{"compound": "Pt₃NiGe₂Si₂", "space_group": "Pm", "system": "+2.4% uniaxial strain along [001], other dimensions held", "method": "vdW-DF-cx", "density of states within about 0.4 eV of the Fermi level [states/eV per atom]": 0.309}